Crystal & Space group & Theory & Incompressibility [GPa] \\
\hline
Rb2KAt3 & P-3m1 & PET-MAD-S 1.6 (machine-learned potential) & 9 \\